Calculated properties

| formula | space group | case | functional | remark | result |
|---|---|---|---|---|---|
| HfO2 | Pca21 | interstitial P, with the pure elements as reservoirs | DFT-HSE06 | a lower state may be missing; an unsure finite-size correction; not checked against measurements | formation energy with Fermi level at valence band top (charge +5) -9.49 eV |
| Si | - | interstitial platinum, optimal growth conditions for doping, Pt at -1.38 eV on a chemical-potential scale where the pure element is 0 | r²SCAN with HSE06 band edges | a lower state may be missing; not checked against measurements | formation energy with Fermi level at valence band top (charge 0) 2.52 eV; formation energy with Fermi level in mid gap 2.52 eV |